Simulation summary

- Si in the W Σ17 (530)[001] symmetric tilt GB (bcc), 0.88 nm² per solute atom: DFT-PBEsol (remark: only its sign in r2SCAN was checked against measurements) Rice-Wang change in cleavage work per impurity atom (negative when embrittling), impurity at its minimum-energy site on either cleaved surface -1.65 eV
- transition state of the gas-phase protolysis Sc(Me-amd)Cp2 + HCOOH → Sc(Me-amd)(HCOO)Cp + CpH, singlet path; Me-amd: N,N'-dimethylacetamidinate: ωB97X-D3(BJ) distance between the H and C atoms of the bond being made 1.41 angstrom, Mayer bond index for the forming H-C bond 0.45
- m-ZrO₂, Nb-N pair (NbZr–NO), charge 0, on the O site with 4 Zr at 2.15 to 2.27 Å, atom: O with 1 Nb at 1.97 Å and 2 Zr at 2.14 to 2.21 Å, 2.0 Å from the defect: r2SCAN ΔSCF (remark: such values missed their lab check) ΔE_B(O 1s) relative to the same site in the perfect lattice 0.20 eV, O 1s BE shift referenced to the mean over O sites in the pristine host -0.02 eV, initial-state contribution to the O 1s core-level shift relative to the same site in the perfect crystal 0.38 eV, final-state contribution to the O 1s core-level shift relative to the same site in the perfect crystal -0.18 eV
- Si_2O≡Si• dangling bond with added OH, near the HfSiO₄/Si(001) interface, 0.7 Å into the silicon from its upper (001) interface with HfSiO₄ (interface 1): DFT (r2SCAN) (remark: one site in one model; the site was built around H, so may be tight; a lower structure may be missing; not checked against measurements) binding energy of OH at the defect relative to a free OH radical (positive if bound), same charge 0 before and after 5.02 eV, E_b (positive = bound) vs. free OH radical, E_F = E_VBM of Si 4.98 eV, E_b relative to an isolated OH radical (positive if bound), E_F at midgap of Si 5.02 eV, passivation energy relative to a free OH radical (positive for binding), E_F at the conduction-band edge of Si 5.02 eV
- hydroxyl-covered wurtzite-type ZnO(0001) bearing 5.6 bridge-bonded OH groups per square nanometer, F atom (bonded to 2 Zn of the surface) of reacted NF3 (split into NO (with O from the slab, on O) and 3 × F (on Zn)), adsorbed at an areal density of 0.92/nm²: PBEsol ΔSCF on r2SCAN+rVV10 geometries (remark: its lab check passed, but had no case like this; the slab has an unscreened polarization field; the slab's own field lowers the top's lines by roughly 0.2 eV against the substrate's; other products may be lower) F 1s binding energy (referenced to the vacuum level of the adsorbate-free surface, calibrated to one measured line) 686.67 eV
- reaction Ru(chd)(CO)3* → Ru(CO)3* + chd* on Ru(10-15) precovered with 11.8 H per nm², 1.69 nm² cell, chd: 1,3-cyclohexadiene: harmonic transition-state theory on r2SCAN+rVV10//rev-vdW-DF2 (remark: the same calculation in rev-vdW-DF2 missed its lab check on clean surfaces' barriers; DFT didn't follow the whole path; may be too fast, as any rise to the separated fragments isn't counted) common logarithm of the reaction probability per surface collision from the gas phase at 300 °C, layer blocking not included 0.0
- C in Fd3̄m, C self-interstitial (Cᵢ), spin magnetic moments of 0 and 1 μB in charge states 0 and -1, respectively: DD-r2SCAN (remark: the spin is unsure; may be a broken-symmetry spin state; such values missed their lab check) E_em^vert (e⁻ capture, initial q = 0) 1.05 eV, vertical defect-to-conduction-band transition energy, initial charge -1 1.17 eV, vertical emission energy for radiative hole capture at charge state -1 4.41 eV, vertical photoionization energy for hole emission from charge state 0 4.54 eV
- a-In–Ga–Zn–O with cation ratio In:Ga:Zn = 1:1:2, O atom (bonded to 1 Ga and 2 Zn; to 1 Ga and 3 Zn without the defect; 1.80 Å from the defect) at an O vacancy holding two H (charge +2; as one H on metal and a hydroxyl; the missing O was bonded to 2 In and 2 Zn; nearest metals Zn at 1.9 Å, In at 2.2 Å, In at 2.5 Å, Zn at 2.6 Å and Ga at 3.3 Å): HSE06 on r2SCAN geometries (remark: such values missed their lab check; a learned potential made the glass) ¹⁷O C_Q 4.42 MHz
- 4H-SiC, Ti-Ge pair (TiSi–GeSi), 4H stacking, defect charge 0, Si site with 4×C at 1.89 to 1.90 Å plus Si site with 4×C at 1.88 to 1.89 Å: DFT (r2SCAN) (remark: such values missed their lab check) initial-state C 1s BE shift vs. pristine bulk (one atom, 1.2 Å from defect center) -0.15 eV, mean C 1s BE shift vs. defect-free bulk in the initial-state approximation (2 atoms 2.5 Å from the defect centre, lower-valued of 2 groups at this distance) -0.35 eV, initial-state C 1s core-level binding energy shift relative to the pristine crystal, averaged over 2 atoms at 2.5 Å from the defect center (higher value of 2 inequivalent site types at that distance) 0.15 eV, initial-state C 1s core-level binding-energy shift relative to the perfect crystal (single atom 3.4 Å from the defect center, lower value of the 2 inequivalent sites at that distance) -0.36 eV, initial-state ΔE_B(C 1s) w.r.t. perfect crystal (one atom at r = 3.4 Å from defect center, higher-valued of 2 site types at this r) 0.15 eV, initial-state Si 2p BE shift vs. pristine bulk (one atom, 3.5 Å from defect center) -0.03 eV
- WO2Cl2 adsorbed on Si-terminated tetragonal WSi2(112) precovered with 18.5 W per nm², 1.24 nm² cell: rev-vdW-DF2 (remark: the surface itself rearranges; an adsorbed state may be short-lived; it may split as it lands; the layer is metastable) adsorbate net charge from Bader charge analysis -1.75 e, work function change upon adsorption, ΔΦ 0.27 eV, upper end of the adsorbate's harmonic vibrational spectrum 623 cm^-1
- cubic Sc2O3 in Ia-3, Hf on Sc's site next to a vacancy of Sc, in the lowest form on its migration path: DFT (r2SCAN) (remark: not checked against measurements) minimum principal component of the elastic dipole tensor, charge state -2, Fermi level at the valence band maximum (positive for expansion) 6.2 eV, intermediate principal double-force moment of the defect (elastic dipole, positive = expansive), charge -2, Fermi level at the top of the valence band 6.6 eV, largest principal value of the elastic dipole tensor in charge state -2 with the Fermi level at the VBM (positive for lattice expansion) 14.4 eV
- bixbyite In2O3 in Ia-3, interstitial H next to interstitial O, net spin 1 μB at charge +2 and 0 μB at charge +1, in a metastable form at charge +1: r2SCAN + one-dimensional multiphonon theory with HSE06 coupling (remark: the pair isn't bound at some charges; the host also self-traps holes; from an extrapolated curve; the repulsion is overstated; such values missed their lab check badly, and real capture can be far faster) direct multiphonon-emission cross section for valence-band hole capture at 300 K, q = +1 7.3e-24 cm²
- amorphous Ga-Zn oxide (Ga:Zn = 5:1), O atom (bonded to 3 Ga and 1 Zn; to 3 Ga without the defect; 3.56 Å from the defect) at an O vacancy holding two H (charge +2; as one H on metal and a hydroxyl; the missing O was bonded to 3 Ga; nearest metals Ga at 1.8 Å, Ga at 1.8 Å, Ga at 2.5 Å, Ga at 3.3 Å and Ga at 3.4 Å): DFT (r2SCAN) (remark: not checked against measurements; a learned potential made the glass; without the cell's charged background, about 0.2 eV higher per unit of positive charge; with the core hole its sign may differ) initial-state O 1s core-level shift (CLS) from the mean O binding energy in the defect-free film 0.82 eV, initial-state oxygen 1s core-electron binding energy minus that of the same atom without the defect 0.59 eV
- anatase TiO₂(001) hydroxylated to 4.7 terminal OH groups/nm², surface O atom (bonded to Ti, and to Zr of the adsorbate; 0.5 Å below the adsorbate-free surface's top heavy atom) beside the adsorbed product of the step O-H* + ZrCl4 → O-ZrCl3* + HCl, adsorbed at an areal density of 0.78/nm²: HSE06 ΔSCF on r2SCAN+rVV10 geometries (remark: its lab check passed, but had no case like this; the real surface's full reconstruction is left out; the product may have lower forms) O 1s binding energy (referenced to the vacuum level of the adsorbate-free surface, calibrated to one measured line) 535.79 eV, binding energy offset of the oxygen 1s photoemission peak from the substrate's own peak 0.03 eV
- a-In–Ga–Zn–O with cation ratio In:Ga:Zn = 2:3:1, Ga atom (bonded to 5 O at 1.87 to 2.15 Å), defect-free, melt-quenched sample 7: r2SCAN with semicore states (remark: such values missed their lab check; a learned potential made the glass) ⁷¹Ga quadrupole coupling C_Q (eQV_zz/h) 32.3 MHz
- 6-layer WSe₂ stacked AbA BcB CaC BcB CaC BcB from bottom to top, stacking listed bottom to top, anions in uppercase: DFT (LDA) (remark: not checked against measurements) distance between neighboring atomic planes at the interface of layers 1 and 2 from the bottom 3.076 angstrom, distance between neighboring atomic planes at the interface of layers 2 and 3 from the bottom 3.086 angstrom, distance between neighboring atomic planes at the interface of layers 3 and 4 from the bottom 3.089 angstrom, distance between neighboring atomic planes at the interface of layers 4 and 5 from the bottom 3.087 angstrom, distance between neighboring atomic planes at the interface of layers 5 and 6 from the bottom 3.077 angstrom
- Ti-O bond-breaking reaction in wet etching of Ti silicate by aqueous H₃PO₄ (cluster model Ti(OSiH₃)₂(OH)-OSiH₃), 3 additional explicit waters, etchant concentration 1 mol/L, via initial coordination of the entering group to the metal: r2SCAN-D4/SMD//B3LYP-D4 (remark: this method missed its lab check; in ωB97M-V/SMD it lies below a neighboring minimum, so is no barrier from that side; includes the metal's uptake of water; the metal may hold too few waters; forms with a further bridge, which can be much lower, were left out) relative free energy of the second transition structure (H transfer) at 25 °C, with the sum of the isolated reactants set to zero -18.9 kJ/mol
- missing Si atom near the interface of SiO₂ with Si(001) (model 3), d = 4.9 Å into Si from interface 1, 4 bonded Si neighbours: hybrid DFT (HSE06) (remark: one site in one model; a nearby site is lower; a lower state of another sort isn't counted; a broken-symmetry spin state; this method missed its lab check) optical (vertical) transition level ε_opt(0→-1) above the valence band edge of Si 0.86 eV, lattice relaxation energy following the vertical 0 → -1 transition 0.20 eV, optical (vertical) transition level ε_opt(-1→0) above the valence band edge of Si 0.48 eV, lattice relaxation energy following the vertical -1 → 0 transition 0.18 eV, ΔQ between the relaxed geometries of charge states 0 and -1 1.9 amu^½ Å
- InP (indium phosphide), S-O pair (SP–OP), charge +1, spin 1/2, about Cs symmetry, nucleus: In with 1 O at 2.31 Å, 2 P at 2.58 Å and 1 S at 2.72 Å, with the most spin: DD-PBE0 on HSE06 geometries (remark: this charge is never the stable one; the isotropic part lacks core polarization) isotropic hyperfine coupling constant a_iso for ¹¹⁵In 1988 MHz, anisotropic ¹¹⁵In hyperfine interaction constant b (A∥ = a + 2b) 26.7 MHz
- BeSe in F-43m, in shear on (111) along [1-10], other stresses relaxed: RPBE true shear stress at a shear strain of 21% 7.65 GPa, true shear stress at a shear strain of 24.5% 8.39 GPa, true shear stress at a shear strain of 28% 8.98 GPa, true shear stress at a shear strain of 31.5% 9.41 GPa, true shear stress at a shear strain of 35% 9.64 GPa, true shear stress at a shear strain of 38.5% 9.50 GPa
- the reaction Ni(EtCp)* → Ni* + (EtCp)* on Al-terminated NiAl(100): RPBE//rev-vdW-DF2 activation energy from the adsorbed reactant 1.53 eV
- bulk InAs (F-43m) in which 3.12% of the indium sites are occupied by gallium (impurity density 5.6×10²⁰ cm⁻³), periodic doping, neutral charge state, lattice vectors held at pristine r2SCAN+rVV10 values, SOC off: DFT (r2SCAN) (remark: not checked against measurements) doping-induced valence band edge shift (aligned at the host cores) -0.007 eV, unfolded spectral weight of the valence band maximum 99 %, Ga character of the VBM 0.5 %, CBM shift upon doping, with host-core alignment -0.033 eV, retained spectral weight at the conduction band minimum (CBM) 99 %, Ga share of the CB edge 2.0 %
- F_O in amorphous In-Ga-Zn-O (In:Ga:Zn = 1:4:1), on a fourfold-coordinated O site with Ga (1.85, 1.90, 2.13 Å) and Zn (2.20 Å) neighbors in the pristine host: HISS (remark: a learned potential made the glass; not checked against measurements; one site in one model) Fermi level, counted upwards from the conduction band minimum, at which the ion takes two electrons and parts into a neutral O vacancy and a distant ion (charge +1) 0.19 eV
- elementary step Ta(CH₃OH)(CH₃O)₄(NH₂)(ad) → Ta(CH₃O)₄(NH₂)(ad) + CH₃OH(ad) on ε-TaN(101̄1) terminated by N atoms: RPBE//rev-vdW-DF2 activation energy from the adsorbed reactant 0.35 eV
- amorphous indium-gallium oxide (2:1 In:Ga), O atom (neighbours In at 2.08 Å (which has 6 O), In at 2.12 Å (6 O), In at 2.19 Å (6 O)), sample 8, generated by quenching, no defect introduced, smeared by 1 eV, energy axis anchored to the peak position measured for ZnO: LAK with a full core hole on r2SCAN geometries (remark: such values missed their lab check; a learned potential made the glass) X-ray absorption onset E_onset at the O K edge (0.25 Mb criterion) 531.18 eV, center of mass of the O K-edge XAS spectrum between 528 and 548 eV 538.39 eV, position of the 1st of 3 absorption peaks at the O K edge 532.8 eV, energy of the 2nd of 3 peaks in the O K-edge XANES 539.1 eV, O K-edge XANES peak position (peak 3 of 3) 547.4 eV
- NbC (niobium carbide) in Fm3̄m, B bound to the Nb vacancy, B at a site neighboring 3 C: DFT (r2SCAN) (remark: rough, from a coarse k-mesh) Ω_rel -1.8 Å3
- the reaction Hf(CH3)* → Hf(CH2)* + H* on Hf/N-terminated HfN(100): harmonic transition-state theory on RPBE//rev-vdW-DF2 (remark: the barrier may be too low, as DFT didn't follow the whole path) log₁₀ of the forward rate constant k_f (s⁻¹) at 200 °C 7.2, log₁₀ of the forward rate constant k_f (s⁻¹) at 300 °C 8.1, log₁₀ of the forward rate constant k_f (s⁻¹) at 400 °C 8.8, log₁₀(k_−1/s⁻¹), reverse step, per site with θ = 1 for each reacting adsorbate, T = 300 °C 4.9
- amorphous indium-zinc oxide (1:2 In:Zn), In atom (neighbours O at 2.15, 2.18, 2.21, 2.24, 2.28 and 2.28 Å; nearest metal Zn at 3.00 Å), defect-free, melt-quenched sample 5: r2SCAN ΔSCF (remark: not checked against measurements; a learned potential made the glass) core-electron binding energy shift ΔCEBE of In 3d from the In mean in the defect-free film 0.02 eV
- α-SiO₂(0001) (quartz) with 9.7 geminal Si–OH per nm², recoil ejection of Si(OH)2 from the surface, 17.04 eV recoil of Si(OH)₂ as a whole along the outward surface normal, 2 Si-O bonds to the surface, Si 1.00 Å below the highest atom, 1.44 nm² cell, 0 K, single trajectory, departing fragment = kicked atoms plus any ligands still attached, minus any atoms that broke away: r2SCAN molecular dynamics (remark: may be off, as the trajectory didn't conserve energy well) force pulling the departing fragment back at t = 183.05 fs 0.90 eV/Å, force pulling the departing fragment back at t = 254.7 fs -2.05 eV/Å, force pulling the departing fragment back at t = 310.47 fs -1.96 eV/Å
- thermal ALD of Mo5Si3 on Si-terminated Mo5Si3(110) from MoI4, then SiH3N(CH3)2, doses: 10 Pa for 2 s then 100 Pa for 10 s, with 5 s purges: a mean-field microkinetic model on RPBE//rev-vdW-DF2 (worse than guessing on published processes) (remark: this model missed its lab check; growth from the precursor alone may be false; some by-products' volatility is assumed; no growth of Mo5Si3; that may be false, as this functional puts deposition too far uphill) net Mo atom uptake per ALD cycle at 100 °C 0.00 atoms/nm², net Si atom uptake per ALD cycle at 100 °C 0.00 atoms/nm², net Mo atom uptake per ALD cycle at 300 °C 0.035 atoms/nm², net Si atom uptake per ALD cycle at 300 °C 0.071 atoms/nm²
- Si₀.₅Ge₀.₅(100) with Si–OH and Ge–H on every dimer, alternating sides along the dimer row, Al atom (in C2H6Al; bonded to 2 C, and to O of the surface) of the adsorbed product of the step O-H* + AlMe3 → O-AlMe2* + CH4, adsorbed at an areal density of 0.82/nm²: r2SCAN ΔSCF on r2SCAN+rVV10 geometries (remark: not checked against measurements; one random arrangement of the alloy; the product may have lower forms) Al 2p3/2 core-level shift vs. Al bonded to 3 C in gas-phase Al(CH3)3 -0.73 eV, ΔE_IS(Al 2p3/2) relative to Al bonded to 3 C in gaseous AlMe3 0.80 eV, ΔBE_FS of Al 2p3/2 relative to Al bonded to 3 C in gaseous TMA -1.53 eV
- CHCCHCC adsorbed on Al/Ir-terminated IrAl(110) precovered with 15.6 Al per nm², 1.02 nm² cell: RPBE//rev-vdW-DF2 (remark: the same calculation in rev-vdW-DF2 missed its lab check on clean surfaces; the surface itself rearranges) ΔE_form (ref. CH₄(g) and H₂(g)) 8.93 eV, adsorption energy difference from the bare surface (positive if weaker) 0.39 eV